difluorochloronium hexafluoroarsenate ((ClF₂)(AsF₆)) [C2/c, No. 15] | r2SCAN+rVV10 | m_e*[010] 4.2 m_e | m_e* at 13° from c 7.7 m_e | m_e* at 13° from the (100) plane normal 30 m_e